Simulation summary

r²SCAN gives a nanosheet of InAsS3 an ionisation energy of 6.04 eV.